Calculated properties

Compound & Space group & Theory & Shear modulus G [GPa] & Young's modulus [GPa] & experimental value \\
\hline
SrTe$_{4}$Y$_{2}$ & P2/m & r2SCAN+rVV10 & 22 & 55 & - \\
Ga$_{2}$InNi$_{3}$ & P6/mmm & r2SCAN & 70 & 178 & - \\
B$_{4}$W$_{3}$ & Cmmm & PBEsol & 208 & 512 & - \\
Be$_{6}$CO$_{12}$Si$_{4}$ & I$\bar{4}$3m & r2SCAN & 127 & 314 & - \\
Ba3Zn7O10 & Pnnm & r2SCAN & 28 & 74 & - \\
GeSiTa & I4mm & r2SCAN & 145 & 340 & - \\
Bi4Au2O9 & P-421c & r2SCAN & 28 & 73 & - \\
B$_{48}$Nd$_{7}$Th & P4/mmm & r2SCAN & 122 & 299 & - \\
MnNi$_{2}$S$_{3}$ & R$\bar{3}$c & r2SCAN & 45 & 118 & - \\
B$_{24}$H$_{4}$La$_{3}$Sr$_{2}$ & I4/mmm & r2SCAN & 97 & 230 & - \\
NiBe3 & P21/m & r2SCAN & 72 & 188 & - \\
CuMg2Se6 & Pnnm & r2SCAN+rVV10 & 24 & 63 & - \\
AgCs$_{3}$ & P6$_{3}$/mcm & r2SCAN & 1 & 3 & - \\
tetragonal scheelite BiO$_{4}$V & I4$_{1}$/a & r2SCAN+U & 46 & 125 & - \\
NiO$_{9}$P$_{2}$W & Pnma & r2SCAN+U & 33 & 77 & - \\
CaTe$_{2}$ & Pa$\bar{3}$ & r2SCAN & 12 & 33 & - \\
Y3Ru3Ga & Cmcm & r2SCAN & 37 & 99 & - \\
LiVS2 & R3m & r2SCAN & 54 & 126 & - \\
MoN$_{2}$Sc & P6$_{3}$/mmc & PBEsol & 120 & 316 & - \\
orthorhombic TmCoC$_{2}$ & Amm2, #38 & r2SCAN & 108.2 & 273 & - \\
ZnGa2SnN4 & Pc & r2SCAN & 90 & 231 & - \\
Ag$_{2}$Mo$_{3}$O$_{9}$ & P$\bar{3}$m1 & r2SCAN & 98 & 258 & - \\
Os$_{4}$Se$_{5}$Te$_{3}$ & Pm & r2SCAN+rVV10 & 93 & 231 & - \\
Ga$_{2}$O$_{3}$ & R$\bar{3}$ & r2SCAN & 79 & 210 & Ga2O3 (β, C2/m): shear modulus 88 GPa (298 K, Voigt average of measured single-crystal stiffnesses), Young's modulus 261 GPa (single crystal, nanomechanical resonators) \\